DFT results

We ran DFT-LDA on a sheet of Sb2Te3 (R-3m, rhombohedral) (N = 2 layers) and found that its cleavage energy is 0.31 J/m². We ran SCAN on Mg3Pr (Fm-3m) (remark: not the ground state) and found that its largest spin moment on one atom is 2.199 μB. When gallium aluminum phosphide (GaAl2P3) (Imm2, orthorhombic) is calculated with r²SCAN (remark: doubtful: it includes the strain energy of another functional's geometry), the energy of formation is -0.67 eV per atom. We ran GGA-PBE on W2MoSiGe5 (C2) and found that its energy of mixing from W2MoSi6 and W2MoGe6 in the C222 structure is 21.34 meV/atom. We ran PET-OMat-S (machine-learned potential) on sodium zinc sulfide (Na6ZnS4) (P63mc, hexagonal) and found that its energy of formation is -1.06 eV per atom. We ran GGA-PBE on the (010) face of PbGeO4 (Cmmm, orthorhombic) (10.3 Å slab) and found that its electron affinity is 7.04 eV. We ran r²SCAN on a B substitutional on N (next to 3 Hf and 3 Ti) in Hf2Ti3CN4 (R-3m, rhombohedral) (25% B substitution) and found that its lattice constant a is 3.131 Å, its lattice constant c is 38.62 Å, its mean distance from the doped site to its 6 nearest neighbours is 2.290 Å and its change in volume per atom is 3.774 %. When a neutral Al-on-As antisite defect in AlBNAs (Cm, monoclinic) (-1.5% biaxial epitaxial strain on (10-10) (ordered-phase indexing), 36-atom simulation cell, elemental phases as reference) is calculated with GGA-PBEsol, the defect formation energy is 2.47 eV. When the (010) face of barium silver tin sulfide (BaAg2SnS4) (I222, orthorhombic) (3.6 Å slab) is calculated with GGA-PBEsol, the electron affinity is 3.81 eV. When the (001) face of rutile GeO2 (7.3 Å slab) is calculated with GGA-PBE, the mean distance to the nearest neighbour is 1.851 Å, the distance between the film's outermost nuclei is 6.189 Å and the shortest distance between two atoms is 1.807 Å. When CsRbTl2Cl6 (F-43m) is calculated with GGA-PBEsol, the volume is 33.4 Å³ per atom. When a (0001) film of Ni (about 8 Å thick, with Cu for the outermost Ni) is calculated with DFT-LDA, the work function is 5.32 eV. When a sheet of ZrSeTe (P3m1, trigonal) (1 ML) is calculated with PBE+D3(BJ) (remark: doubtful), the work function is 4.92 eV. We ran GGA-PBEsol on Al4PAs3 (Amm2) and found that its mean electron mass is 0.30 electron masses. We ran PBEsol+D3(BJ) on a Cl substitutional on O (site 1 of 2) in magnesium zinc oxide (Mg2ZnO3) (Immm, orthorhombic) (1-in-15 replacement) (remark: doubtful: it includes the strain energy of another functional's geometry) and found that its substitution energy is 5.50 eV. We ran GGA-PBE on the Be-Mn-Co compound Be2MnCo (Fm-3m, cubic) and found that its net moment is 0.75 μB per atom. When Hf4CN2 (I4/mmm, tetragonal) is calculated with r²SCAN, the density of states within about 0.4 eV of the Fermi level is 0.407 states/eV per atom. We ran GGA-PBE on a neutral Co vacancy in C15 NbCo2 (Fd-3m) (24-atom cell) and found that its mean outward shift of the defect site's first shell of neighbours is -0.059 Å and its largest shift of a host atom is 0.063 Å. We ran AM05 on a neutral Al-on-Ru antisite defect (8-fold site) in Ru-Rh-Ni-Al compound Ru3Rh2NiAl6 (C2/m, monoclinic) (vs. pure elements, 24 atoms/cell) (remark: doubtful: it includes the strain energy of another functional's geometry) and found that its defect formation energy is 1.30 eV. We ran DFT-LDA on the (10-10) face of potassium thallium chloride (KTlCl2) (P-3m1, trigonal) (15.0 Å slab) (remark: doubtful: it includes the strain energy of another functional's geometry) and found that its surface energy is 0.22 J/m². When a neutral Sb vacancy in InAlNSb (P3m1, trigonal) (vs. pure elements, 36 atoms/cell) is calculated with PET-OMat-S (machine-learned potential), the defect formation energy is 0.48 eV. We ran GGA-PBEsol on a (001) film of nickel silicide (NiSi) (approximately 9 Å thick, with Pd on the outermost Ni sites) and found that its work function is 4.74 eV. When an Al substitutional on Zn in Zr-Pt-Zn compound Zr2PtZn (P4mm, tetragonal) (25% Al substitution) is calculated with GGA-PBEsol, the density of states within about 0.4 eV of the Fermi level is 0.597 states/eV per atom. We ran GGA-PBEsol on TiCuAl4 (I4/mmm) and found that its shear modulus (Hill average) is 43.64 GPa, its Young's modulus (Hill average) is 111.3 GPa, its elastic constant C11 is 99.88 GPa, its elastic constant C12 is 74.09 GPa, its elastic constant C13 is 55.75 GPa and its elastic constant C33 is 186.3 GPa.